Formula & Space group & Theory & Energy of mixing from H2AlCl5 and H2InCl5 in the P1 structure [meV/atom] \\
\hline
H4AlInCl10 & P1 & rev-vdW-DF2 & -0.297 \\